formula	method	remark	energy relative to the free atom (at the transition state for passing through) [eV]
single Cu atom on freestanding pristine monolayer GaS	RPBE on r²SCAN+rVV10 geometries	the same calculation in r2SCAN+rVV10 missed its lab check; may not be converged	0.38
free-standing defect-free H-phase WSe2 monolayer with one Co adatom, at 6% biaxial tensile strain	rev-vdW-DF2 on r²SCAN+rVV10 geometries	the same calculation in r2SCAN+rVV10 missed its lab check; may not be converged	-2.26